{"formula": "MnO₂", "sg": "No. 227", "case": "neutral Vac(Mn), 24-atom cell, O-rich growth conditions", "xc": "GAM", "remark": "not the ground state; doubtful: it includes the strain energy of another functional's geometry", "defect formation energy [eV]": 3.67}
{"formula": "Mg2CdZnO4", "sg": "Pm", "case": "neutral O vacancy (site 1 of 8), 64-atom cell, from the pure elements", "xc": "r2SCAN+rVV10", "defect formation energy [eV]": 3.12}
{"formula": "TaW2Mo", "sg": "F-43m", "case": "neutral Mo vacancy, 32-atom cell, from the pure elements", "xc": "hybrid DFT (HSE06)", "remark": "doubtful: it includes the strain energy of another functional's geometry", "defect formation energy [eV]": 4.33}
{"formula": "Hf₂O₈TiV", "sg": "No. 47", "case": "neutral Ti(Hf) (site 2 of 2), supercell size: 36 atoms, reference: pure elements", "xc": "r2SCAN+rVV10", "defect formation energy [eV]": 1.33}
{"formula": "BiNa₂SbTe₄", "sg": "No. 10", "case": "neutral Vac(Bi), supercell size: 32 atoms, reference: pure elements", "xc": "DFT (LDA)", "defect formation energy [eV]": 3.13}
{"formula": "Ba₃PoSe₂", "sg": "No. 164", "case": "neutral Hᵢ, supercell size: 24 atoms, reference: pure elements", "xc": "optB88-vdW", "remark": "doubtful: it includes the strain energy of another functional's geometry", "defect formation energy [eV]": 1.51}
{"formula": "AlIrMo₅Ru", "sg": "No. 25", "case": "neutral Ru(Ir), supercell size: 32 atoms, reference: pure elements", "xc": "hybrid DFT (HSE06)", "remark": "doubtful: it includes the strain energy of another functional's geometry", "defect formation energy [eV]": 0.74}
{"formula": "Co₂NiSi₅Ti", "sg": "No. 156", "case": "neutral Ni(Co) (next to 5 Si and 3 Ti), supercell size: 36 atoms, reference: pure elements", "xc": "MACE-MPA-0 (machine-learned potential)", "defect formation energy [eV]": 0.06}